| compound | system | theory | mean bond length from In to the ligand's O [Å] | mean bond length from In to water [Å] | number of hydrogen bonds donated to the outer waters | number of hydrogen bonds accepted from the outer waters |
|---|---|---|---|---|---|---|
| aqueous [In(H3SiO4)2(H2O)4]⁺ ion | octahedral, singlet, ligand bound by 2 O, protonated at O ×6; ligand, in any protonation state: silicate | B3LYP-D4/C-PCM with 12 explicit outer waters | 2.101 | 2.257 | 10 | 5 |